wurtzite ZnO with Y on 4.17% of the cation sites and compensating vacancies on 2.08% of the cation sites (stress-free, one quasi-random Zn45Y2O48 cell) was studied in r2SCAN+rVV10 (remark: not checked against measurements), where its stiffened longitudinal acoustic velocity along c equals 6.36 km/s. Within DFT (LDA), wurtzite-structure Zn0.67Mg0.33O with 16.7% of its cation sites occupied by Sr (fully relaxed, single Zn24Mg16Sr8O48 SQS) (remark: not checked against measurements) is found to have a stiffened longitudinal acoustic velocity along c of 6.33 km/s. Mg-Hf co-doped wurtzite GaN with 16.7% Mg and 16.7% Hf on the cation sites (film orientation (0001), 0% biaxial strain, Ga32Mg8Hf8N48 simulation cell, one quasi-random structure) was studied in DFT (LDA) (remark: not checked against measurements), where its stiffened longitudinal acoustic velocity along c equals 6.48 km/s. Ca-Nb co-doped wurtzite GaN with 8.33% Ca and 4.17% Nb on the cation sites (fully relaxed, single Ga42Ca4Nb2N48 SQS) was studied in DFT (LDA) (remark: not checked against measurements), where its stiffened longitudinal acoustic velocity along c equals 7.42 km/s. wurtzite GaN with Sr on 8.33% of the cation sites and Sn on 8.33% of the cation sites (stress-free, one quasi-random Ga40Sr4Sn4N48 cell) was studied in DFT (r2SCAN) (remark: not checked against measurements), where its stiffened longitudinal acoustic velocity along c equals 7.24 km/s. In-La co-doped wurtzite AlN with 16.7% In and 16.7% La on the cation sites (fully relaxed, single Al32In8La8N48 SQS) was studied in DFT (r2SCAN), where its stiffened longitudinal acoustic velocity along c equals 7.75 km/s. Within DFT-PBEsol, wurtzite GaN with Mg on 12.5% of the cation sites and Sn on 12.5% of the cation sites (stress-free, one quasi-random Ga36Mg6Sn6N48 cell) (remark: not checked against measurements) is found to have a stiffened longitudinal acoustic velocity along c of 7.41 km/s. Within r2SCAN+rVV10, wurtzite ZnO with In on 8.33% of the cation sites and compensating vacancies on 4.17% of the cation sites (stress-free, one quasi-random Zn42In4O48 cell) (remark: not checked against measurements) is found to have a stiffened longitudinal acoustic velocity along c of 5.81 km/s.